DFT results

Crystal  Case  Functional  Result
monoclinic HfO2  F–La defect pair (F_i–La_Hf), charge -2, atom: Hf with 7 O at 2.00 to 2.32 Å and 1 F at 2.24 Å, 2.2 Å from the defect  r²SCAN  Hf Bader charge q (ground state) 2.65 e; Δq_Bader(Hf) relative to the pristine bulk 0.00 e
β-Si3N4  Mg–Hf defect pair (MgSi–HfSi), charge -2, atom: Hf with 5 N at 1.89 to 2.70 Å, part of the defect  r²SCAN  Hf Bader charge q (ground state) 2.27 e